First-principles data

Formula; Case; Method; Change of the net moment by a vacancy [μB]
Fe2P-type Pt2Ge; neutral V_Pt defect; DFT-r2SCAN; 0.00